A neutral V_Si center (site 2 of 4) in trigonal ordered Si₀.₅Ge₀.₅ (space group P3m1) (32-atom cell) was studied in DFT-PBE, where its average displacement of first-nearest-neighbor atoms away from the defect site equals -0.126 Å and its largest displacement magnitude among host-lattice atoms equals 0.361 Å.

A neutral V_Si center (next to 4 Si) in trigonal ordered Sn₀.₂₅Si₀.₇₅ (space group P3m1) (36-atom cell) was studied in DFT (r2SCAN), where its average displacement of first-nearest-neighbor atoms away from the defect site equals -0.600 Å and its largest displacement magnitude among host-lattice atoms equals 2.262 Å.

A neutral S_Ge center in tetragonal HfZrGe₂S₂ (space group P4mm) (24-atom cell) was studied in DFT-PBE, where its average displacement of first-nearest-neighbor atoms away from the defect site equals 0.011 Å and its largest displacement magnitude among host-lattice atoms equals 0.045 Å.

A neutral V_Sb center (site 2 of 2) in hexagonal GeSb₄Te₇ (space group P3̄m1) (36-atom cell) was studied in r2SCAN+rVV10, where its average displacement of first-nearest-neighbor atoms away from the defect site equals 0.027 Å and its largest displacement magnitude among host-lattice atoms equals 0.238 Å.

Within DFT-PBE, a neutral C_Si center (site 2 of 4) in trigonal TiSiC₂ (space group P3m1) (48-atom cell) is found to have an average displacement of first-nearest-neighbor atoms away from the defect site of -0.252 Å and a largest displacement magnitude among host-lattice atoms of 0.271 Å.

Within PBE+D3(BJ), a neutral S_Se center in trigonal TaWS₃Se (space group P3m1) (24-atom cell) is found to have an average displacement of first-nearest-neighbor atoms away from the defect site of -0.023 Å and a largest displacement magnitude among host-lattice atoms of 0.023 Å.

A neutral As vacancy in Al3As2Sb (space group I-4m2) (30-atom cell) was studied in DFT (r2SCAN), where its average displacement of first-nearest-neighbor atoms away from the defect site equals -0.223 Å and its largest displacement magnitude among host-lattice atoms equals 0.372 Å.

A neutral Cd vacancy (site 1 of 2) in Mg2Cd2ZnTe5 (space group Cm) (30-atom cell) was studied in DFT (r2SCAN), where its average displacement of first-nearest-neighbor atoms away from the defect site equals -0.177 Å and its largest displacement magnitude among host-lattice atoms equals 0.282 Å.

A neutral Al_In center in rhombohedral InAlPSb (space group R3m) (28-atom cell) was studied in DFT (LDA), where its average displacement of first-nearest-neighbor atoms away from the defect site equals -0.128 Å and its largest displacement magnitude among host-lattice atoms equals 0.130 Å.

A neutral Ge_C center (site 5 of 5) in monoclinic ordered Ge₀.₂Si₀.₈C (space group Cm) (30-atom cell) was studied in DFT-PBE, where its average displacement of first-nearest-neighbor atoms away from the defect site equals 0.279 Å and its largest displacement magnitude among host-lattice atoms equals 0.284 Å.

A neutral Si_Ge center (site 1 of 3) in monoclinic ordered Ge₁.₅Si₁.₅N₄ (space group Pm) (28-atom cell) was studied in DFT (LDA), where its average displacement of first-nearest-neighbor atoms away from the defect site equals -0.072 Å and its largest displacement magnitude among host-lattice atoms equals 0.080 Å.

Within DFT-PBE, a neutral Si vacancy (site 1 of 4) in SnSi4C5 (space group P3m1) (30-atom cell) is found to have an average displacement of first-nearest-neighbor atoms away from the defect site of 0.348 Å and a largest displacement magnitude among host-lattice atoms of 0.403 Å.

Within DFT-PBE, a neutral V_Te center in vacancy-ordered double perovskite Rb₂TeCl₆ (36-atom cell) is found to have an average displacement of first-nearest-neighbor atoms away from the defect site of 0.411 Å and a largest displacement magnitude among host-lattice atoms of 1.134 Å.

Within DFT-PBE, a neutral Te_Se center in rhombohedral ZnHgSeTe (space group R3m) (28-atom cell) is found to have an average displacement of first-nearest-neighbor atoms away from the defect site of 0.132 Å and a largest displacement magnitude among host-lattice atoms of 0.136 Å.

Within DFT-PBEsol, a neutral V_Al center (next to 1 As and 3 Sb) in trigonal InAl₂Sb₂As (space group P3m1) (24-atom cell) is found to have an average displacement of first-nearest-neighbor atoms away from the defect site of -0.309 Å and a largest displacement magnitude among host-lattice atoms of 0.449 Å.

Within DFT-PBE, a neutral V_In center (next to 3 As and 1 P) in trigonal In₃PAs₂ (space group P3m1) (24-atom cell) is found to have an average displacement of first-nearest-neighbor atoms away from the defect site of -0.254 Å and a largest displacement magnitude among host-lattice atoms of 0.268 Å.

Within DFT (r2SCAN), a neutral Hg_Se center in trigonal Hg₃Zn₂CdS₃Se₃ (space group P31m) (36-atom cell) is found to have an average displacement of first-nearest-neighbor atoms away from the defect site of 0.060 Å and a largest displacement magnitude among host-lattice atoms of 1.064 Å.

A neutral V_Te center (next to 6 Bi) in trigonal GeBi₂Sb₂Te₇ (space group P3̄m1) (36-atom cell) was studied in rev-vdW-DF2, where its average displacement of first-nearest-neighbor atoms away from the defect site equals -0.160 Å and its largest displacement magnitude among host-lattice atoms equals 0.160 Å.

A neutral P vacancy in GaAlP2 (space group P-4m2) (32-atom cell) was studied in DFT-PBE, where its average displacement of first-nearest-neighbor atoms away from the defect site equals -0.186 Å and its largest displacement magnitude among host-lattice atoms equals 0.255 Å.

A neutral As_In center (site 1 of 3) in orthorhombic In₃GaPAs₃ (space group Pmm2) (32-atom cell) was studied in DFT-PBEsol, where its average displacement of first-nearest-neighbor atoms away from the defect site equals -0.012 Å and its largest displacement magnitude among host-lattice atoms equals 0.024 Å.

Within DFT (r2SCAN), a neutral Ga_P center in monoclinic Ga₂Al₂N₂AsP (space group P2) (32-atom cell) is found to have an average displacement of first-nearest-neighbor atoms away from the defect site of 0.133 Å and a largest displacement magnitude among host-lattice atoms of 0.391 Å.

A neutral V_Zn center (site 2 of 3) in orthorhombic MgZn₂Te₃ (space group Pmm2) (24-atom cell) was studied in DFT-PBE, where its average displacement of first-nearest-neighbor atoms away from the defect site equals -0.139 Å and its largest displacement magnitude among host-lattice atoms equals 0.239 Å.

Within DFT-PBE, a neutral V_Si center in rhombohedral CdSiH₆ (space group R3̄) (32-atom cell) is found to have an average displacement of first-nearest-neighbor atoms away from the defect site of 0.265 Å and a largest displacement magnitude among host-lattice atoms of 0.280 Å.

A neutral V_B center in orthorhombic BC₂N (space group Pmm2) (32-atom cell) was studied in DFT-PBEsol, where its average displacement of first-nearest-neighbor atoms away from the defect site equals 0.042 Å and its largest displacement magnitude among host-lattice atoms equals 0.110 Å.